Computed values

GeBi2Se2Te2 [Imm2]
functional: PBEsol
cell volume per atom: 30.1 Å^3/atom

K2TaNbO6 [R3m], +3% biaxial strain in the (0001) plane
functional: PW91
cell volume per atom: 13.8 Å^3/atom

CoV2RuO6 [R3], +2% equibiaxial strain in (0001)
functional: MACE-MPA-0 (machine-learned potential)
total energy per atom referenced to zero strain: 4.927 meV/atom
mean in-plane stress σ_∥ (positive = tensile): 3.588 GPa

ScYN2 [P4/mmm]
functional: RPBE
second-order elastic constant C33: 327.9 GPa
second-order elastic constant C44: 137.9 GPa

2H-Si0.5Ge0.5
functional: PBEsol
theoretical bandgap: 0.34 eV
experimental value: Si0.5Ge0.5 (alloy, amorphous): optical gap = 1.45 eV (film, hydrogenated a-Si,Ge:H, about 50 at.% Ge, glow discharge, Tauc plot)

Mo4S5SeTe2 [Cm], +1.5% equibiaxial strain in (100)
functional: rev-vdW-DF2
length of lattice vector a: 26.59 Å
b-axis lattice constant: 3.328 Å
c lattice constant: 5.729 Å
density: 5.874 g/cm^3
mean nearest-neighbour distance: 2.482 Å
minimum distance from Mo to its nearest neighbors: 2.397 Å

In4Ga4SSe7 [P3m1]
functional: HSE06@PBE
theoretical direct gap E_g,dir: 1.140 eV

Sc2PbZrO6 [Pmn21]
functional: PBE
m_e*: 4.87 m0